DFT results

bare Cu(111) versus methylated amorphous SiO2 (a model of SiOCH), with 2.8 Si-CH3 and 1.4 OH per nm², initial uptake of bis(ethylcyclopentadienyl)ruthenium after the inhibitor bis(dimethylamino)dimethylsilane (100 Pa; a full layer wherever it stays), precursor at 10 Pa
functional: transition-state theory on optB88-vdW//r2SCAN+rVV10 (no better than guessing on published processes)
remark: r2SCAN+rVV10 missed its lab check on sticking probabilities; first steps on ideal surfaces, not a film's selectivity; one patch of a glass that a learned potential made; the limits are for a further step that takes 1 s or no time; the slab may have a lower form; this approach missed its lab check on selectivity; uptake on Cu(111) may be too high; uptake on SiOCH may be too high
lower limit of log10 of the uptake rate on Cu(111) over that on SiOCH (150 °C): 18.4
lower limit of log10 of the uptake rate on Cu(111) over that on SiOCH (250 °C): 14.0
lower limit of log10 of the uptake rate on Cu(111) over that on SiOCH (350 °C): 11.1
upper limit of log10 of the uptake rate on Cu(111) over that on SiOCH (150 °C): 23.4
upper limit of log10 of the uptake rate on Cu(111) over that on SiOCH (250 °C): 17.3
upper limit of log10 of the uptake rate on Cu(111) over that on SiOCH (350 °C): 13.9